First-principles data

- orthorhombic YFe4Si (Cmmm, No. 65): r2SCAN meta-GGA average Bader charge of Y 1.67 e, average Bader charge of Fe -0.23 e, average Bader charge of Si -0.75 e
- Na3ErV2O8 (P21/c): r2SCAN meta-GGA average Bader charge of Na 0.89 e, average Bader charge of Er 2.26 e, average Bader charge of V 2.25 e, average Bader charge of O -1.18 e
- hexagonal Cs4KNaSb2 (P-6m2, No. 187): r2SCAN+rVV10 average Bader charge of Cs 0.63 e, average Bader charge of K 0.70 e, average Bader charge of Na 0.75 e, average Bader charge of Sb -1.98 e
- tetragonal Hf4VIn3 (P4/mmm, No. 123): r2SCAN meta-GGA average Bader charge of Hf 0.67 e, average Bader charge of V -0.24 e, average Bader charge of In -0.81 e
- orthorhombic LaIrGe2 (Immm, No. 71): r2SCAN meta-GGA average Bader charge of La 1.55 e, average Bader charge of Ir -1.22 e, average Bader charge of Ge -0.16 e
- orthorhombic CoNiPt2 (Pmmm, No. 47): r2SCAN meta-GGA average Bader charge of Co 0.62 e, average Bader charge of Ni 0.39 e, average Bader charge of Pt -0.50 e
- hexagonal BaCu2Al (P6_3/mmc, No. 194): r2SCAN meta-GGA average Bader charge of Ba 1.16 e, average Bader charge of Cu -1.08 e, average Bader charge of Al 0.99 e
- trigonal RbLiCeBr6 (P-31c, No. 163): r2SCAN+rVV10 average Bader charge of Rb 0.86 e, average Bader charge of Li 0.91 e, average Bader charge of Ce 2.06 e, average Bader charge of Br -0.64 e
- ZrOsP (Pnma): r2SCAN meta-GGA average Bader charge of Zr 1.64 e, average Bader charge of Os -0.77 e, average Bader charge of P -0.88 e
- tetragonal ScTiP (P4/nmm, No. 129): r2SCAN meta-GGA average Bader charge of Sc 1.46 e, average Bader charge of Ti 0.73 e, average Bader charge of P -2.19 e
- monoclinic Tl5AcTe4 (C2/m, No. 12): r2SCAN+rVV10 average Bader charge of Tl 0.40 e, average Bader charge of Ac 1.88 e, average Bader charge of Te -0.97 e
- Lu2CTe (P63/mmc): r2SCAN meta-GGA average Bader charge of Lu 1.77 e, average Bader charge of C -2.28 e, average Bader charge of Te -1.26 e
- tetragonal Ca2Rh3PtAs4 (P-4m2, No. 115): r2SCAN meta-GGA average Bader charge of Ca 1.44 e, average Bader charge of Rh -0.47 e, average Bader charge of Pt -0.65 e, average Bader charge of As -0.20 e
- tetragonal Mg4Pt15Sn (P4/mmm, No. 123): r2SCAN meta-GGA average Bader charge of Mg 1.66 e, average Bader charge of Pt -0.53 e, average Bader charge of Sn 1.23 e
- triclinic C22H34CoN2O20Zn (P-1, No. 2): r2SCAN+U+rVV10 average Bader charge of N -1.14 e, average Bader charge of H 0.40 e, average Bader charge of Zn 1.45 e, average Bader charge of Co 1.43 e, average Bader charge of C 0.51 e, average Bader charge of O -1.27 e
- MgTi2(PO4)3 (R-3c): r2SCAN+U average Bader charge of Mg 1.80 e, average Bader charge of Ti 2.34 e, average Bader charge of P 3.91 e, average Bader charge of O -1.52 e
- Y4PdGa (C2/c): r2SCAN meta-GGA average Bader charge of Y 1.18 e, average Bader charge of Pd -2.20 e, average Bader charge of Ga -2.52 e
- orthorhombic LaMg2VN4 (Pmn2_1, No. 31): r2SCAN meta-GGA average Bader charge of La 1.89 e, average Bader charge of Mg 1.69 e, average Bader charge of V 1.96 e, average Bader charge of N -1.81 e
- BaPtAuBiSb (P21/m): r2SCAN+rVV10 average Bader charge of Ba 1.33 e, average Bader charge of Pt -1.08 e, average Bader charge of Au -0.66 e, average Bader charge of Bi 0.30 e, average Bader charge of Sb 0.11 e
- tetragonal Ca2Pt4Ge3As (P-4m2, No. 115): r2SCAN meta-GGA average Bader charge of Ca 1.47 e, average Bader charge of Pt -1.00 e, average Bader charge of Ge 0.37 e, average Bader charge of As -0.04 e
- monoclinic Be2CoF6 (C2/c, No. 15): r2SCAN+U average Bader charge of Be 1.79 e, average Bader charge of Co 1.58 e, average Bader charge of F -0.86 e
- hexagonal Zr6CuSe2 (P-62m, No. 189): r2SCAN meta-GGA average Bader charge of Zr 0.84 e, average Bader charge of Cu -1.73 e, average Bader charge of Se -1.64 e
- LiYb2Cl5 (C2/c): r2SCAN meta-GGA average Bader charge of Li 0.91 e, average Bader charge of Yb 1.61 e, average Bader charge of Cl -0.83 e
- triclinic RbCeSn2Br8 (P-1, No. 2): r2SCAN+U average Bader charge of Rb 0.86 e, average Bader charge of Ce 2.00 e, average Bader charge of Sn 1.21 e, average Bader charge of Br -0.66 e
- rhombohedral CsInGa2I8 (R-3, No. 148): r2SCAN+rVV10 average Bader charge of Cs 0.85 e, average Bader charge of In 0.67 e, average Bader charge of Ga 1.05 e, average Bader charge of I -0.45 e
- tetragonal Rb2AcTa2O7 (I4/mmm, No. 139): r2SCAN meta-GGA average Bader charge of Rb 0.85 e, average Bader charge of Ac 2.28 e, average Bader charge of Ta 2.76 e, average Bader charge of O -1.36 e
- orthorhombic Zr3Cu (Cmcm, No. 63): r2SCAN meta-GGA average Bader charge of Zr 0.54 e, average Bader charge of Cu -1.62 e
- orthorhombic SrIrGa3Al (Pmma, No. 51): r2SCAN meta-GGA average Bader charge of Sr 1.34 e, average Bader charge of Ir -2.63 e, average Bader charge of Ga -0.17 e, average Bader charge of Al 1.80 e
- tetragonal ThPtSi (I4_1md, No. 109): r2SCAN meta-GGA average Bader charge of Th 1.94 e, average Bader charge of Pt -1.91 e, average Bader charge of Si -0.03 e
- tetragonal KTl2VSe4 (I-42m, No. 121): r2SCAN+rVV10 average Bader charge of K 0.82 e, average Bader charge of Tl 0.54 e, average Bader charge of V 1.43 e, average Bader charge of Se -0.83 e
- orthorhombic Sr2Ni5Cu5 (Pmmm, No. 47): r2SCAN meta-GGA average Bader charge of Sr 1.31 e, average Bader charge of Ni -0.29 e, average Bader charge of Cu -0.23 e
- tetragonal Ir4Ge5 (P-4c2, No. 116): r2SCAN meta-GGA average Bader charge of Ir -0.70 e, average Bader charge of Ge 0.56 e